Simulation summary

MACE-MPA-0 (machine-learned potential) run on orthorhombic CoPtPd2 (#47) finished: atomic volume = 14.5 A^3/atom
r²SCAN run on orthorhombic Hf2ZrPd4Ge2Si2 (#71), on the lattice of Hf2ZrNi4Ge2Si2 finished: bulk modulus = 302 GPa
PBEsol run on TaMo2Si2C5 (P3m1) finished: optical reflectivity at a wavelength of 589 nm = 40.22 %, n(589 nm) = 2.767, n(193 nm) = 1.968, extinction coefficient κ (λ = 193 nm) = 1.745
HSE06 run on tetragonal KLiSe (#129) finished: me* = 0.28 m_e